First-principles data

Sn$_{2}$AuPd$_{2}$Ag in P$\bar{3}$m1, (10$\bar{1}$0) surface, 16.1 Å thin film / PBEsol (remark: doubtful: the cells may differ in a second way, such as a distortion that only some of them made, so their differences needn't come from the stated change) / N(E) within ~0.2 eV of E$_{F}$ 0.347 states/eV per atom
B2 AlRh, (110) surface, 12.7 Å thin film / PBEsol / N(E) within ~0.2 eV of E$_{F}$ 0.330 states/eV per atom
TaScC$_{2}$ in R$\bar{3}$m, (11$\bar{2}$0) surface, 6.3 Å thin film / r2SCAN+SOC (remark: doubtful) / N(E) within ~0.2 eV of E$_{F}$ 0.147 states/eV per atom
IrTiSi$_{2}$, (010) film, thickness ≈ 9 Å, indices referred to the ordered cell / PBEsol / N(E) within ~0.2 eV of E$_{F}$ 0.701 states/eV per atom
RuRe in P$\bar{3}$m1, (10$\bar{1}$0) surface, 4.8 Å thin film / PBEsol / N(E) within ~0.2 eV of E$_{F}$ 1.214 states/eV per atom
hcp Cu / PBEsol / N(E) within ~0.2 eV of E$_{F}$ 0.325 states/eV per atom / Fermi-surface average of v$_{F}$ 9.572 10⁵ m/s
PdAu in R-3m, (11-20) surface, 7.0 Å film / PBE / N(E) within ~0.2 eV of E$_{F}$ 0.666 states/eV per atom
CrB-type NiB, (100) surface, 5.8 Å thin film / PBE / N(E) within ~0.2 eV of E$_{F}$ 0.415 states/eV per atom